Calculated properties

Formula, Symmetry, Method, Softest optical mode frequency at q = 0 (negative if unstable) [cm⁻¹]
Na₂Li₂PbSb₂, "R3̄m, no. 166", DFT-PBEsol, 44.89
PtPd3Te8, P-3m1, DFT-PBEsol, 29.10
MoCr4, I4/m, DFT-PBEsol, 192.6
Hf₂TaMoSi₂, "Pmn2₁, no. 31", DFT-PBEsol, 95.70